Computed values

Within a mean-field microkinetic model on r2SCAN+rVV10//rev-vdW-DF2 (worse than guessing on published processes), thermal atomic layer deposition of TiN from Ti(C6H6)2, followed by H2 and then NH3, on the mixed N/Ti-terminated TiN(100) surface (doses: 10 Pa for 2 s then 100 Pa for 10 s then 100 Pa for 10 s, with 5 s purges) (remark: this model missed its lab check; the model lacks some of a nitride's states, so a lack of growth may be false; growth from the precursor alone may be false; the model has no sink for the precursor's carbon, so any that stays limits growth; no growth of TiN; that may be false, as this functional puts deposition too far uphill; a gap in growth may be false, as a full layer can jam in the model) is found to have a net N growth per cycle (400 °C) of 0.045 atoms/nm² and a net Ti growth per cycle (400 °C) of 0.045 atoms/nm².